DFT results

Ca3MgSb2N6 (C2/m) | HSE06 | theoretical least direct gap: 2.86 eV | theoretical band gap with spin-orbit coupling: 2.86 eV
B6Ba6CaO18Zr (R-3) | HSE06 | theoretical least direct gap: 5.97 eV